{"compound": "1:2 ordered perovskite Ta2CaBa3O9", "method": "DFT-r2SCAN", "gap slope with pressure [meV/GPa]": 7.1, "theoretical gap slope with log volume [eV]": -0.96, "hydrostatic bulk modulus [GPa]": 136}
{"compound": "Ni5GeSb", "space_group": "P4/mmm", "method": "DFT-r2SCAN", "states at the Fermi level per eV per atom of its element (Ni 3d)": 0.55, "states at the Fermi level per eV per atom of its element (Ge 4s)": 0.018, "states at the Fermi level per eV per atom of its element (Ge 4p)": 0.40, "states at the Fermi level per eV per atom of its element (Sb 5s)": 0.077, "states at the Fermi level per eV per atom of its element (Sb 5p)": 0.21}